DFT results

DD-PBE0 on HSE06 geometries gives N on O's site in rutile GeO2 in P42/mnm (charge +2, spin 1/2, about C1 symmetry) (remark: this charge is never the stable one) a spin population summed over all Ge atoms of 0.00 electrons, a spin population summed over all N atoms of 0.79 electrons and a spin population summed over all O atoms of 0.21 electrons.
HSE06 gives P replacing Ge paired with a missing Si atom in zincblende Si0.5Ge0.5 (an ordered alloy, charge -1, spin 1, about C3v symmetry) (remark: the ground state is unsure) a spin population summed over all Ge atoms of 1.31 electrons, a spin population summed over all P atoms of 0.01 electrons and a spin population summed over all Si atoms of 0.67 electrons.